DFT results

We ran RPBE//rev-vdW-DF2 on the reaction CoH(PF3)4(g) + 2 SiH2I2(g) → CoSi(s) + SiI4(g) + 4 PF3(g) + 5/2 H2(g) (remark: this method missed its lab check, putting depositions too far uphill) and found that its electronic reaction energy is 0.46 eV, its reaction free energy with each gas at 1 bar (200 °C) is -2.80 eV, its reaction free energy with each gas at 1 bar (300 °C) is -3.40 eV and its reaction free energy with each gas at 1 bar (400 °C) is -4.00 eV.

When a surface Zn atom (bonded to 3 O, and to O of the adsorbate; 1.3 Å below the adsorbate-free surface's top heavy atom) beside intact adsorbed MeOH on hydroxylated wurtzite ZnO(0001) (5.6 bridging OH/nm²) (at a coverage of 0.92/nm²) is calculated with HSE06 ΔSCF on r²SCAN+rVV10 geometries (remark: the slab has an unscreened polarization field; the slab's own field lowers the top's lines by roughly 0.2 eV against the substrate's; a bond of the surface opens), the core-level Zn 2p3/2 binding-energy shift (relative to the substrate's own line) is 0.67 eV.